| Compound | Case | Theory | Remark | ⁷¹Ga quadrupole coupling constant (C_Q) [MHz] | EFG asymmetry parameter η |
|---|---|---|---|---|---|
| reduced-density amorphous InGaZnO4 (ρ = 4.75 g cm⁻³) | Ga atom (bonded to 4 O; 3.10 Å from the defect) at interstitial H (charge -1; as a hydroxyl; nearest metals Zn at 2.4 Å, In at 2.5 Å, Zn at 2.5 Å, Zn at 2.9 Å and Ga at 3.1 Å) | r2SCAN | such values missed their lab check; a learned potential made the glass; metals trap two of the electrons, and in HSE06 such forms are almost never as stable as charge +1 | -22.4 | 0.22 |